Within HSE06 on r2SCAN geometries, an H atom (neighbours Zn at 1.63 Å (which has 3 O), Ga at 1.68 Å (4 O); nearest O at 2.49 and 2.50 Å) at an O vacancy holding two H (charge 0; as two H on metals; the missing O was bonded to 2 Ga and 1 Zn; nearest metals Ga at 1.9 Å, Zn at 2.1 Å, Ga at 2.5 Å, Ga at 3.1 Å and Zn at 3.4 Å) in amorphous form of InGaZnO$_4$ (remark: such values missed their lab check, which had only other elements; a learned potential made the glass) is found to have a ²H NMR quadrupolar coupling parameter C_Q of 0.081 MHz and a quadrupolar asymmetry parameter η$_Q$ of 0.35.